Relaxed structures from a DFT study of Mo on Si's site at the C core of the basal 30° Shockley partial in SiC (P63mc)

They can include metastable forms and reference structures, such as a clean host or a free molecule. Learned potentials proposed many of the starting structures, and made any amorphous part.

The defect in the dipole's cell (C448MoSi447, charge +2), relaxed in r2SCAN:
896
Lattice="19.1785 -20.1684 -0.681 18.2296 20.1684 0.7312 0 0 12.3107" pbc="T T T"
Si 20.82 -2.202 0.135
C 15.379 -0.335 0.068
Mo 11.807 0.318 0.108
C 17.268 -17.958 0.188
Si 20.833 -17.332 0.194
C 20.885 -15.442 0.248
C 20.898 -5.353 0.243
Si 19.107 -4.732 0.229
C 19.054 -2.835 0.158
C 24.436 -2.798 0.189
Si 15.487 -2.23 0.188
Si 26.214 -2.15 0.208
C 15.551 -15.436 0.283
Si 19.112 -14.809 0.258
C 19.14 -12.914 0.29
C 24.496 -12.92 0.314
Si 15.585 -12.289 0.323
Si 20.923 -12.289 0.291
C 15.592 -10.405 0.323
C 20.932 -10.397 0.302
Si 17.37 -9.775 0.302
Si 22.712 -9.762 0.323
C 17.362 -7.881 0.284
C 22.706 -7.86 0.317
Si 15.583 -7.267 0.299
Si 20.919 -7.246 0.284
C 15.562 -5.379 0.271
Si 13.782 -4.769 0.313
Si 24.474 -4.699 0.279
C 13.731 -2.87 0.274
C 13.805 -12.905 0.363
Si 26.283 -12.3 0.36
C 10.257 -10.392 0.428
C 26.286 -10.398 0.384
Si 12.037 -9.777 0.376
Si 28.069 -9.765 0.449
C 12.033 -7.894 0.357
Si 10.254 -7.288 0.418
Si 26.284 -7.213 0.391
C 10.252 -5.409 0.428
C 26.281 -5.3 0.358
Si 10.244 -2.37 0.441
C 10.224 -0.508 0.446
C 28.066 -7.853 0.474
Si 8.475 -4.794 0.509
Si 29.896 -4.702 0.538
C 31.673 -5.349 0.592
C 8.48 -2.911 0.566
C 29.937 -2.8 0.595
C 3.225 -2.842 0.668
Si 5.004 -2.22 0.656
Si 31.754 -2.195 0.683
C 5.09 -0.323 0.75
Si 8.587 0.287 0.747
C 31.875 -0.298 0.828
Si 3.33 0.314 0.775
Si 35.42 0.321 0.833
Si 30.148 0.351 0.896
C 3.425 2.204 0.874
Si 7.019 2.812 0.948
C 8.815 2.147 1.007
C 30.203 2.243 1.02
Si 33.742 2.846 0.957
C 7.077 4.701 0.998
Si 5.291 5.348 0.966
Si 28.487 2.973 1.143
Si 10.685 5.308 1.121
Si 32.019 5.375 1.067
C 10.687 7.217 1.122
C 12.492 4.692 1.25
C 28.488 4.823 1.164
Si 26.708 5.423 1.244
C 26.708 7.297 1.234
Si 12.471 7.859 1.202
Si 28.487 7.905 1.173
C 12.464 9.756 1.213
Si 24.926 10.4 1.23
C 24.929 12.281 1.226
Si 12.473 12.923 1.245
C 24.996 2.254 1.322
C 23.182 4.754 1.324
Si 16.079 5.352 1.323
Si 21.403 5.376 1.343
C 16.052 7.246 1.279
C 21.384 7.265 1.31
Si 17.829 7.878 1.302
Si 23.153 7.899 1.286
C 17.818 9.766 1.291
C 23.149 9.777 1.267
Si 14.249 10.392 1.259
Si 19.597 10.401 1.293
C 14.253 12.292 1.28
C 19.604 12.293 1.3
Si 17.828 12.916 1.308
Si 23.159 12.91 1.272
C 17.853 14.806 1.339
C 23.177 14.795 1.303
Si 16.082 15.438 1.336
Si 21.411 15.433 1.339
C 14.339 2.183 1.417
C 19.706 2.215 1.428
Si 12.536 2.811 1.381
Si 17.918 2.838 1.424
Si 23.219 2.869 1.376
C 17.865 4.725 1.355
C 16.132 17.334 1.396
Si 17.923 17.964 1.416
C 23.348 -0.298 1.534
Si 19.809 0.32 1.534
Si 25.07 0.361 1.453
C 18.001 19.859 1.494
C 18.058 -0.324 1.568
Si 14.495 0.289 1.612
C 19.929 -17.959 1.719
Si 18.166 -17.328 1.736
C 16.394 -2.85 1.727
C 21.733 -2.823 1.696
Si 18.153 -2.214 1.683
Si 23.502 -2.185 1.693
C 18.214 -15.44 1.791
Si 16.447 -14.806 1.821
Si 21.786 -14.811 1.798
C 21.815 -12.913 1.828
Si 18.251 -12.291 1.833
C 18.26 -10.403 1.839
Si 20.039 -9.769 1.838
C 14.699 -7.889 1.848
C 20.032 -7.872 1.824
Si 18.249 -7.257 1.816
C 18.227 -5.367 1.78
C 23.583 -5.334 1.82
Si 16.444 -4.747 1.792
Si 21.783 -4.72 1.776
C 27.204 -2.725 1.82
Si 12.849 -2.291 1.843
C 12.755 -0.413 1.787
C 16.47 -12.914 1.853
Si 12.924 -12.277 1.913
Si 23.602 -12.29 1.851
C 12.928 -10.401 1.906
C 23.608 -10.393 1.869
Si 14.705 -9.778 1.867
Si 25.391 -9.758 1.913
C 25.387 -7.846 1.919
Si 12.919 -7.282 1.886
Si 23.597 -7.231 1.861
C 12.906 -5.398 1.873
Si 27.19 -4.662 1.904
Si 9.364 -9.777 1.976
C 9.362 -7.9 1.963
Si 7.588 -7.28 2.027
Si 28.966 -7.225 2.031
C 28.975 -5.317 2.047
Si 11.126 -4.797 1.965
C 11.096 -2.895 1.996
C 7.595 -5.404 2.054
Si 5.834 -4.752 2.112
Si 7.643 -2.257 2.146
Si 29.045 -2.171 2.132
Si 32.583 -4.723 2.155
C 5.867 -2.858 2.176
C 32.631 -2.825 2.221
Si 2.349 -2.208 2.218
Si 34.433 -2.202 2.262
C 7.748 -0.358 2.271
C 2.423 -0.312 2.293
Si 0.667 0.319 2.314
Si 5.981 0.297 2.312
C 29.253 -0.291 2.429
C 34.518 -0.306 2.36
Si 32.765 0.33 2.393
Si 27.622 0.55 2.408
Si 4.329 2.829 2.435
C 6.107 2.185 2.455
C 32.845 2.219 2.491
C 4.386 4.72 2.489
Si 9.766 2.741 2.629
Si 31.099 2.865 2.561
C 9.788 4.652 2.627
C 31.124 4.749 2.612
Si 7.992 5.319 2.562
C 8.005 7.227 2.584
C 27.613 2.363 2.704
Si 29.372 5.419 2.694
C 29.375 7.293 2.704
Si 9.789 7.855 2.652
C 9.786 9.759 2.677
Si 11.569 10.395 2.742
Si 25.844 2.925 2.831
C 25.826 4.792 2.801
Si 13.399 5.337 2.798
Si 24.051 5.4 2.847
C 13.374 7.233 2.755
C 18.721 7.255 2.848
C 24.042 7.282 2.823
Si 15.156 7.869 2.807
Si 20.493 7.887 2.846
Si 25.816 7.905 2.779
C 15.144 9.76 2.804
C 20.486 9.771 2.83
C 25.815 9.777 2.761
Si 16.926 10.396 2.828
Si 22.262 10.404 2.811
C 11.569 12.302 2.769
C 16.932 12.292 2.841
C 22.268 12.292 2.813
Si 15.153 12.916 2.828
Si 20.495 12.916 2.84
C 11.6 2.121 2.884
C 22.358 2.23 2.934
Si 15.247 2.826 2.95
C 15.191 4.713 2.861
C 20.528 4.736 2.893
Si 18.746 5.363 2.887
C 15.178 14.809 2.859
C 20.517 14.803 2.871
Si 18.75 15.436 2.887
C 18.796 17.331 2.945
C 26.055 -0.25 3.011
C 17.042 2.204 2.973
Si 20.577 2.849 2.953
C 15.433 -0.343 3.137
C 20.706 -0.312 3.094
Si 17.171 0.309 3.092
Si 22.45 0.337 3.053
C 19.055 -2.836 3.236
Si 20.818 -2.201 3.214
C 17.268 -17.957 3.266
Si 20.829 -17.33 3.272
C 20.883 -15.44 3.326
Si 19.11 -14.808 3.336
C 15.574 -5.387 3.348
C 20.898 -5.354 3.321
Si 19.108 -4.733 3.307
C 24.449 -2.788 3.265
Si 15.509 -2.235 3.263
Si 26.234 -2.13 3.289
Si 11.793 0.234 3.315
C 15.551 -15.435 3.36
C 13.806 -12.906 3.441
C 19.139 -12.914 3.368
C 24.497 -12.92 3.391
Si 15.586 -12.291 3.4
Si 20.923 -12.289 3.369
C 15.594 -10.408 3.4
C 20.931 -10.398 3.38
Si 17.371 -9.777 3.379
Si 22.712 -9.763 3.401
C 12.034 -7.901 3.435
C 17.367 -7.884 3.361
C 22.706 -7.861 3.395
Si 15.589 -7.272 3.377
Si 20.919 -7.246 3.362
C 26.283 -5.3 3.435
Si 13.796 -4.784 3.394
Si 24.478 -4.693 3.357
C 13.768 -2.896 3.351
C 10.256 -10.394 3.506
C 26.287 -10.4 3.461
Si 12.037 -9.782 3.453
Si 28.069 -9.766 3.526
Si 10.251 -7.301 3.492
Si 26.284 -7.213 3.468
C 10.246 -5.433 3.502
C 28.067 -7.854 3.551
Si 8.476 -4.798 3.592
Si 29.894 -4.702 3.62
Si 10.232 -2.335 3.612
C 31.672 -5.349 3.671
C 8.475 -2.92 3.658
C 3.215 -2.844 3.743
C 29.933 -2.8 3.682
Si 4.99 -2.221 3.732
Si 31.749 -2.19 3.766
C 5.059 -0.324 3.817
Si 3.313 0.315 3.846
C 31.854 -0.294 3.92
Si 8.581 0.263 3.876
Si 35.422 0.321 3.911
Si 30.109 0.361 3.991
C 3.419 2.205 3.953
Si 7.025 2.809 4.03
Si 33.742 2.847 4.034
Si 5.293 5.348 4.044
C 8.807 2.14 4.094
C 30.205 2.242 4.103
C 7.078 4.699 4.077
Si 32.02 5.375 4.145
Si 7.108 7.864 4.118
C 10.216 -0.515 4.163
Si 28.482 2.934 4.228
C 28.484 4.8 4.245
Si 10.698 5.303 4.196
C 10.69 7.215 4.198
C 12.502 4.686 4.32
Si 26.71 5.417 4.322
C 26.708 7.293 4.312
Si 12.472 7.858 4.279
Si 28.486 7.905 4.251
C 12.464 9.756 4.29
C 23.149 9.776 4.345
Si 14.249 10.392 4.336
Si 24.925 10.399 4.307
C 24.928 12.28 4.303
Si 12.473 12.923 4.322
Si 23.157 12.908 4.349
C 24.998 2.263 4.397
Si 12.544 2.795 4.418
C 17.866 4.725 4.433
C 23.181 4.754 4.402
Si 16.08 5.352 4.401
Si 21.403 5.376 4.42
C 16.052 7.246 4.357
C 21.383 7.265 4.387
Si 17.829 7.878 4.38
Si 23.152 7.898 4.363
C 17.818 9.766 4.369
Si 19.597 10.4 4.37
C 14.253 12.292 4.357
C 19.604 12.293 4.378
Si 17.828 12.916 4.386
C 17.853 14.805 4.417
C 23.173 14.792 4.379
Si 16.082 15.438 4.414
Si 21.408 15.431 4.416
Si 25.11 0.378 4.513
C 14.362 2.187 4.487
C 19.708 2.215 4.507
Si 17.921 2.838 4.503
Si 23.22 2.87 4.452
C 16.132 17.334 4.474
Si 17.923 17.964 4.494
C 23.37 -0.289 4.601
Si 19.809 0.32 4.617
C 18.001 19.859 4.572
C 12.864 -0.378 4.748
C 18.061 -0.323 4.654
Si 14.553 0.293 4.656
C 19.929 -17.959 4.798
Si 18.165 -17.329 4.815
C 16.4 -2.851 4.81
C 21.737 -2.82 4.772
Si 18.156 -2.213 4.764
Si 23.507 -2.178 4.767
C 18.213 -15.44 4.87
Si 16.446 -14.806 4.9
Si 21.785 -14.809 4.875
C 16.469 -12.914 4.932
C 21.815 -12.912 4.906
Si 18.251 -12.291 4.912
Si 23.603 -12.292 4.929
C 18.26 -10.404 4.917
C 23.609 -10.394 4.947
Si 14.709 -9.784 4.945
Si 20.039 -9.769 4.916
C 14.708 -7.901 4.925
C 20.032 -7.873 4.903
Si 18.25 -7.258 4.895
Si 23.597 -7.232 4.937
C 12.932 -5.433 4.948
C 18.229 -5.368 4.859
C 23.584 -5.334 4.895
Si 16.447 -4.747 4.871
Si 21.785 -4.719 4.853
C 27.197 -2.732 4.901
Si 12.884 -2.279 4.885
Si 12.925 -12.278 4.991
C 12.929 -10.402 4.985
Si 25.392 -9.759 4.99
C 9.362 -7.901 5.043
C 25.388 -7.846 4.997
Si 12.932 -7.3 4.963
Si 11.158 -4.853 5.022
Si 27.189 -4.664 4.982
C 11.175 -3.021 5.025
Si 9.363 -9.778 5.055
Si 7.587 -7.282 5.105
Si 28.965 -7.226 5.108
C 7.59 -5.408 5.132
C 28.974 -5.32 5.125
Si 5.827 -4.757 5.189
Si 32.584 -4.724 5.232
Si 7.601 -2.253 5.214
Si 29.023 -2.158 5.213
C 5.843 -2.869 5.251
C 32.635 -2.827 5.296
Si 2.349 -2.208 5.298
Si 34.435 -2.202 5.339
C 7.612 -0.358 5.324
C 2.425 -0.312 5.377
C 34.524 -0.307 5.436
Si 0.667 0.319 5.395
Si 5.922 0.304 5.384
C 29.161 -0.264 5.496
Si 32.774 0.332 5.463
C 6.096 2.19 5.531
Si 4.326 2.835 5.513
C 32.847 2.22 5.568
Si 31.102 2.868 5.636
C 4.385 4.723 5.566
Si 7.999 5.315 5.636
Si 9.796 2.743 5.688
C 9.796 4.655 5.701
C 31.126 4.751 5.689
C 8.007 7.225 5.662
Si 9.791 7.854 5.728
C 27.592 2.365 5.781
Si 29.373 5.421 5.764
C 13.374 7.233 5.832
C 29.376 7.293 5.779
C 9.786 9.758 5.754
C 25.814 9.776 5.838
Si 11.569 10.395 5.819
C 11.569 12.302 5.846
C 10.252 -0.523 5.917
C 11.642 2.153 5.941
Si 25.832 2.932 5.908
C 15.192 4.715 5.941
C 25.822 4.796 5.881
Si 13.397 5.335 5.869
Si 24.048 5.402 5.925
C 18.721 7.256 5.926
C 24.041 7.283 5.9
Si 15.155 7.869 5.884
Si 20.493 7.887 5.924
Si 25.816 7.904 5.856
C 15.144 9.76 5.881
C 20.486 9.771 5.908
Si 16.926 10.396 5.905
Si 22.262 10.403 5.889
C 16.932 12.292 5.919
C 22.268 12.292 5.891
Si 15.154 12.916 5.906
Si 20.495 12.916 5.918
C 15.179 14.808 5.937
C 22.361 2.23 6.013
Si 15.247 2.827 6.021
Si 20.578 2.849 6.032
C 20.528 4.736 5.972
Si 18.746 5.363 5.966
C 20.517 14.802 5.95
Si 18.749 15.436 5.966
C 18.795 17.331 6.024
C 25.968 -0.282 6.077
Si 22.459 0.337 6.124
Si 27.604 0.553 6.082
C 17.043 2.206 6.053
C 15.425 -0.335 6.224
C 20.713 -0.312 6.172
Si 11.883 0.263 6.178
Si 17.166 0.311 6.179
C 17.268 -17.958 6.345
C 19.057 -2.835 6.317
C 24.436 -2.798 6.344
Si 15.508 -2.227 6.343
Si 20.822 -2.201 6.292
Si 20.83 -17.33 6.351
C 15.551 -15.436 6.439
C 20.884 -15.441 6.404
Si 19.111 -14.808 6.414
C 19.139 -12.914 6.445
Si 20.923 -12.289 6.446
C 17.365 -7.883 6.44
Si 20.919 -7.246 6.44
C 15.571 -5.383 6.426
C 20.9 -5.354 6.399
Si 19.109 -4.732 6.386
Si 24.474 -4.699 6.435
C 13.762 -2.877 6.425
Si 26.214 -2.15 6.363
C 13.805 -12.906 6.52
C 24.5 -12.924 6.469
Si 15.586 -12.291 6.48
C 15.594 -10.408 6.48
C 20.932 -10.398 6.458
C 26.287 -10.401 6.538
Si 12.037 -9.782 6.532
Si 17.371 -9.776 6.457
Si 22.713 -9.762 6.479
C 12.034 -7.902 6.513
C 22.707 -7.86 6.473
Si 15.587 -7.269 6.454
Si 26.284 -7.213 6.546
C 26.281 -5.3 6.514
Si 13.793 -4.772 6.465
Si 10.259 -2.335 6.495
C 10.256 -10.395 6.585
Si 28.069 -9.766 6.603
C 28.066 -7.853 6.629
Si 10.252 -7.299 6.572
C 10.249 -5.43 6.574
C 31.673 -5.349 6.748
Si 8.481 -4.791 6.657
Si 29.896 -4.702 6.693
C 8.492 -2.909 6.701
C 3.216 -2.844 6.824
C 29.937 -2.8 6.75
Si 4.992 -2.221 6.812
Si 31.754 -2.195 6.838
Si 8.668 0.241 6.772
C 5.061 -0.326 6.912
Si 3.315 0.315 6.937
C 31.875 -0.298 6.984
Si 35.42 0.321 6.991
C 3.42 2.205 7.031
Si 30.148 0.351 7.051
C 8.849 2.115 7.149
Si 7.045 2.791 7.095
Si 33.741 2.846 7.113
Si 5.299 5.341 7.119
C 30.203 2.243 7.176
C 7.088 4.688 7.151
Si 32.019 5.375 7.223
Si 7.108 7.864 7.194
Si 28.487 2.973 7.299
C 28.488 4.822 7.319
Si 10.697 5.307 7.271
C 10.689 7.218 7.276
Si 28.486 7.903 7.329
C 12.502 4.696 7.399
Si 26.708 5.423 7.399
C 16.052 7.247 7.435
C 26.707 7.296 7.39
Si 12.472 7.86 7.355
Si 23.152 7.898 7.441
C 12.464 9.757 7.367
C 17.818 9.766 7.447
C 23.149 9.776 7.423
Si 14.249 10.392 7.414
Si 19.597 10.401 7.448
Si 24.925 10.398 7.386
C 14.253 12.293 7.435
C 24.928 12.279 7.382
Si 12.473 12.923 7.4
Si 23.157 12.908 7.428
C 24.996 2.254 7.478
Si 12.541 2.808 7.477
Si 23.218 2.869 7.532
C 17.865 4.726 7.512
C 23.181 4.754 7.481
Si 16.079 5.353 7.478
Si 21.402 5.375 7.499
C 21.383 7.265 7.465
Si 17.828 7.879 7.458
C 19.604 12.293 7.457
Si 17.828 12.916 7.464
C 17.853 14.806 7.495
C 23.173 14.791 7.46
Si 16.082 15.438 7.492
Si 21.408 15.431 7.495
Si 25.07 0.361 7.609
C 14.352 2.193 7.563
C 19.707 2.215 7.586
Si 17.919 2.839 7.581
C 16.131 17.334 7.553
Si 17.922 17.964 7.573
C 18.062 -0.322 7.733
C 23.349 -0.298 7.692
Si 14.493 0.3 7.72
Si 19.811 0.321 7.696
C 18 19.859 7.653
Si 18.155 -2.213 7.843
Si 23.503 -2.185 7.85
C 12.741 -0.358 7.777
C 19.93 -17.959 7.876
Si 18.166 -17.329 7.893
C 18.214 -15.44 7.947
C 18.228 -5.366 7.937
Si 16.445 -4.745 7.948
Si 21.783 -4.72 7.932
C 16.397 -2.848 7.889
C 21.733 -2.823 7.853
Si 12.847 -2.251 7.943
Si 16.447 -14.806 7.978
Si 21.788 -14.813 7.952
C 16.47 -12.914 8.01
C 21.817 -12.915 7.983
Si 18.252 -12.291 7.989
Si 23.603 -12.292 8.005
C 18.26 -10.403 7.995
C 23.609 -10.395 8.023
Si 14.705 -9.778 8.022
Si 20.039 -9.769 7.994
C 14.699 -7.889 8.002
C 20.032 -7.872 7.98
Si 12.92 -7.281 8.038
Si 18.249 -7.256 7.972
Si 23.597 -7.231 8.016
C 12.907 -5.399 8.02
C 23.583 -5.334 7.976
C 27.204 -2.725 7.976
Si 12.924 -12.277 8.07
C 12.928 -10.401 8.063
Si 9.364 -9.776 8.133
Si 25.391 -9.758 8.067
C 9.363 -7.9 8.121
C 25.387 -7.846 8.074
Si 11.131 -4.789 8.084
Si 27.19 -4.662 8.059
C 11.105 -2.892 8.072
Si 7.589 -7.278 8.181
Si 28.966 -7.225 8.186
C 7.597 -5.402 8.204
C 28.975 -5.317 8.202
Si 5.836 -4.752 8.263
Si 32.583 -4.723 8.311
C 5.871 -2.858 8.322
Si 7.652 -2.257 8.275
Si 29.045 -2.171 8.287
C 32.631 -2.825 8.377
Si 2.35 -2.208 8.376
Si 34.433 -2.202 8.418
C 7.782 -0.363 8.356
Si 6.006 0.294 8.438
C 2.424 -0.313 8.459
C 34.518 -0.307 8.517
Si 0.668 0.319 8.475
Si 32.765 0.331 8.549
C 29.252 -0.291 8.584
Si 27.622 0.55 8.564
C 6.12 2.18 8.602
C 32.845 2.218 8.647
Si 4.338 2.825 8.586
C 4.39 4.716 8.642
Si 31.099 2.865 8.716
Si 7.996 5.317 8.711
C 8.006 7.227 8.739
Si 9.782 2.743 8.759
C 9.79 4.655 8.776
C 31.124 4.749 8.768
Si 29.372 5.419 8.85
Si 9.789 7.857 8.804
C 9.786 9.76 8.832
C 27.613 2.363 8.859
Si 13.397 5.344 8.941
C 13.375 7.239 8.91
C 29.375 7.292 8.86
Si 25.816 7.905 8.935
C 25.815 9.777 8.917
Si 11.569 10.395 8.897
C 11.569 12.302 8.924
C 11.626 2.167 9.01
Si 25.844 2.926 8.987
C 15.188 4.715 9.018
C 25.826 4.792 8.957
Si 18.745 5.363 9.044
Si 24.051 5.401 9.003
C 18.721 7.256 9.004
C 24.042 7.282 8.978
Si 15.155 7.871 8.962
Si 20.493 7.887 9.002
C 15.144 9.762 8.959
C 20.486 9.771 8.986
Si 16.926 10.397 8.983
Si 22.262 10.404 8.967
C 16.932 12.292 8.997
C 22.268 12.292 8.97
Si 15.154 12.916 8.984
Si 20.495 12.916 8.997
C 15.178 14.809 9.015
C 20.518 14.803 9.029
Si 18.75 15.436 9.044
C 17.034 2.205 9.131
C 22.357 2.23 9.091
Si 15.24 2.828 9.094
Si 20.576 2.85 9.111
C 20.527 4.736 9.05
C 18.796 17.331 9.102
C 26.055 -0.25 9.167
Si 11.815 0.293 9.244
Si 17.151 0.31 9.247
Si 22.449 0.337 9.21
C 15.394 -0.335 9.284
C 20.705 -0.312 9.254
C 17.269 -17.958 9.422
Si 20.835 -17.333 9.426
C 19.053 -2.835 9.396
C 24.449 -2.788 9.421
Si 15.492 -2.229 9.414
Si 20.818 -2.201 9.372
Si 26.235 -2.13 9.444
C 15.552 -15.435 9.516
C 20.887 -15.443 9.481
Si 19.112 -14.809 9.491
C 19.14 -12.914 9.523
C 24.497 -12.921 9.546
Si 20.924 -12.29 9.523
C 20.931 -10.398 9.535
Si 17.37 -9.775 9.535
C 17.363 -7.881 9.517
Si 15.584 -7.267 9.531
Si 20.918 -7.246 9.518
C 15.564 -5.38 9.502
C 20.898 -5.354 9.478
Si 13.785 -4.77 9.537
Si 19.107 -4.732 9.464
Si 24.479 -4.693 9.512
C 13.74 -2.875 9.487
C 13.806 -12.905 9.597
Si 15.586 -12.289 9.556
Si 26.284 -12.3 9.59
C 15.592 -10.405 9.556
C 26.286 -10.398 9.615
Si 12.037 -9.777 9.608
Si 22.712 -9.763 9.556
C 12.033 -7.894 9.59
C 22.706 -7.861 9.551
Si 10.254 -7.287 9.644
Si 26.284 -7.213 9.623
C 10.251 -5.41 9.646
C 26.283 -5.3 9.59
C 10.24 -0.499 9.632
C 10.256 -10.391 9.663
Si 28.069 -9.765 9.681
C 28.067 -7.853 9.707
Si 8.476 -4.79 9.739
Si 10.236 -2.331 9.654
C 31.672 -5.349 9.826
Si 29.894 -4.703 9.775
C 8.481 -2.914 9.795
C 29.933 -2.8 9.838
C 3.227 -2.842 9.898
Si 5.008 -2.221 9.883
Si 31.749 -2.19 9.921
C 5.102 -0.325 9.968
Si 3.337 0.313 10.001
Si 8.636 0.277 9.972
C 31.853 -0.294 10.075
Si 35.423 0.321 10.068
Si 30.108 0.361 10.146
C 3.429 2.202 10.105
C 8.821 2.15 10.234
Si 7.03 2.809 10.174
Si 33.742 2.847 10.19
C 7.079 4.7 10.229
Si 5.293 5.347 10.196
C 30.204 2.242 10.258
Si 10.688 5.314 10.346
Si 32.02 5.375 10.3
Si 28.482 2.934 10.383
C 28.484 4.8 10.401
C 10.687 7.221 10.353
Si 12.471 7.859 10.434
Si 28.486 7.906 10.407
C 12.464 9.757 10.446
Si 12.533 2.833 10.529
C 12.497 4.708 10.473
Si 26.71 5.418 10.477
C 16.051 7.246 10.514
C 21.384 7.266 10.543
C 26.709 7.294 10.467
Si 17.828 7.878 10.536
Si 23.153 7.899 10.519
C 17.818 9.766 10.524
C 23.15 9.777 10.501
Si 14.249 10.393 10.492
Si 19.597 10.401 10.526
Si 24.926 10.401 10.463
C 14.253 12.293 10.513
C 19.604 12.293 10.534
C 24.93 12.282 10.459
Si 12.473 12.923 10.478
Si 17.828 12.916 10.541
Si 23.159 12.91 10.504
C 23.177 14.795 10.535
C 14.335 2.193 10.644
C 24.998 2.263 10.553
Si 23.22 2.87 10.608
C 17.863 4.725 10.59
C 23.182 4.755 10.558
Si 16.076 5.352 10.556
Si 21.403 5.376 10.576
C 17.853 14.806 10.573
Si 16.082 15.438 10.57
Si 21.412 15.433 10.571
C 16.132 17.334 10.63
Si 25.11 0.378 10.669
C 19.702 2.214 10.664
Si 17.915 2.837 10.659
Si 17.923 17.964 10.65
C 18.002 19.859 10.731
C 12.768 -0.401 10.83
C 18.043 -0.323 10.809
C 23.371 -0.289 10.756
Si 14.511 0.302 10.802
Si 19.8 0.32 10.772
C 21.737 -2.82 10.928
Si 18.146 -2.213 10.92
Si 23.508 -2.178 10.922
C 19.933 -17.96 10.952
Si 18.168 -17.33 10.97
C 18.214 -15.441 11.025
Si 21.786 -14.811 11.03
Si 18.247 -7.256 11.05
C 18.223 -5.365 11.014
Si 16.438 -4.744 11.026
Si 21.785 -4.719 11.008
C 16.383 -2.846 10.965
Si 12.846 -2.298 11.029
Si 16.447 -14.806 11.055
C 16.47 -12.914 11.087
C 21.816 -12.914 11.061
Si 12.925 -12.275 11.146
Si 18.252 -12.291 11.067
Si 23.602 -12.29 11.083
C 12.928 -10.399 11.14
C 18.259 -10.403 11.072
C 23.608 -10.394 11.102
Si 14.706 -9.778 11.1
Si 20.038 -9.769 11.071
Si 25.391 -9.758 11.146
C 14.701 -7.89 11.08
C 20.03 -7.872 11.058
Si 12.923 -7.283 11.117
Si 23.597 -7.231 11.092
C 12.913 -5.404 11.1
C 23.584 -5.334 11.05
Si 27.189 -4.664 11.137
C 27.197 -2.732 11.056
Si 9.366 -9.771 11.21
C 9.366 -7.89 11.198
C 25.388 -7.846 11.152
Si 11.135 -4.813 11.175
C 11.114 -2.941 11.183
Si 7.589 -7.278 11.259
Si 28.965 -7.226 11.264
C 7.596 -5.403 11.285
C 28.974 -5.32 11.28
Si 5.834 -4.752 11.343
Si 32.584 -4.724 11.387
C 5.865 -2.86 11.406
Si 7.635 -2.252 11.364
Si 29.022 -2.158 11.368
C 32.634 -2.827 11.452
Si 2.356 -2.208 11.452
Si 34.434 -2.202 11.494
C 7.72 -0.352 11.48
C 2.439 -0.312 11.529
Si 0.675 0.318 11.549
Si 5.976 0.301 11.532
C 34.523 -0.307 11.591
Si 32.773 0.332 11.618
C 29.161 -0.264 11.651
C 6.109 2.189 11.682
C 32.847 2.22 11.723
Si 4.332 2.83 11.665
C 4.387 4.721 11.721
Si 9.725 2.788 11.835
Si 31.101 2.868 11.791
C 31.126 4.751 11.844
Si 7.981 5.332 11.791
C 8 7.235 11.817
C 27.592 2.365 11.936
C 9.773 4.68 11.856
Si 29.373 5.421 11.919
C 29.376 7.294 11.934
Si 9.788 7.857 11.884
C 9.786 9.76 11.91
C 25.822 4.796 12.036
Si 13.394 5.336 12.026
C 13.372 7.233 11.99
Si 15.154 7.869 12.04
Si 25.817 7.906 12.011
C 15.143 9.76 12.037
C 25.816 9.78 11.993
Si 11.569 10.395 11.975
Si 22.262 10.404 12.044
C 11.569 12.302 12.002
C 22.269 12.293 12.047
C 11.575 2.266 12.082
Si 25.832 2.932 12.063
C 15.185 4.712 12.097
C 20.528 4.736 12.126
Si 18.746 5.363 12.12
Si 24.049 5.403 12.08
C 18.721 7.256 12.081
C 24.042 7.285 12.056
Si 20.494 7.887 12.079
C 20.486 9.772 12.063
Si 16.926 10.396 12.061
C 16.932 12.292 12.075
Si 15.154 12.916 12.062
Si 20.496 12.917 12.074
C 15.179 14.808 12.092
C 20.52 14.804 12.105
Si 18.751 15.437 12.121
C 25.968 -0.283 12.232
Si 27.604 0.553 12.239
C 17.029 2.204 12.209
C 22.36 2.23 12.167
Si 15.234 2.826 12.18
Si 20.577 2.849 12.186
C 18.8 17.332 12.179
C 20.711 -0.313 12.323
Si 17.143 0.309 12.332
Si 22.457 0.337 12.278
